a-InGaZnO4, O atom (of a hydroxyl; neighbours Zn at 2.04 Å (which has 4 O), Zn at 2.09 Å (5 O), In at 2.15 Å (6 O); H at 0.987 Å; 0.99 Å from the defect) at interstitial H (charge +1; as a hydroxyl; nearest metals Zn at 2.4 Å, Zn at 2.5 Å, Zn at 2.6 Å, In at 2.7 Å and Zn at 2.9 Å) | DFT (r2SCAN) (remark: not checked against measurements; a learned potential made the glass; includes a lasting rearrangement of the glass; without the cell's charged background, about 0.2 eV higher per unit of positive charge; with the core hole its sign may differ) | initial-state O 1s binding-energy shift (relative to its element's mean in the defect-free film) 0.96 eV | initial-state O 1s binding-energy shift (relative to the same atom without the defect) 1.03 eV